According to PBE+D4, Tl6Al2Ga4S3Se9 in Cm (remark: doubtful: it includes the strain energy of another functional's geometry) has an energy of mixing from Tl2Ga2SSe3 and Tl2Al2SSe3 in the P3m1 structure of -3.857 meV/atom.